Calculated properties

Calculations on C1 Cs1 F1 O3 Sn1 (Cm) with HSE yield a computed band gap of 4.43 eV.